First-principles data

Q: What does harmonic transition-state theory on rev-vdW-DF2 give for the reaction Ru(acac)2(CO)* → Ru(acac)(CO)* + acac* on Ru(10-15) (acac: acetylacetonate) (remark: this method missed its lab check on barriers; the barrier may be far too high, as the path may not begin at the reactant's lowest pose; no saddle, and the path may rise further)?
A: The log10 of the forward rate constant in s⁻¹ at 200 °C is 8.3, the log10 of the forward rate constant in s⁻¹ at 300 °C is 8.8, the log10 of the forward rate constant in s⁻¹ at 400 °C is 9.2 and the base-10 logarithm of the per-site reverse rate constant in s⁻¹ at 300 °C and unit coverages is 1.3.

Task: estimate the harmonic transition-state theory on rev-vdW-DF2 result for the reaction SiH4* → SiH3* + H* on Mo(110) precovered with 10.7 Si per nm² (1.12 nm² cell) (remark: this method missed its lab check on clean surfaces' barriers).
Answer: log10 of the forward rate constant in s⁻¹ at 200 °C 8.8, log10 of the forward rate constant in s⁻¹ at 300 °C 9.2, log10 of the forward rate constant in s⁻¹ at 400 °C 9.5, base-10 logarithm of the per-site reverse rate constant in s⁻¹ at 300 °C and unit coverages 1.9 and log10 of the reaction probability per incident gas molecule at 300 °C -2.4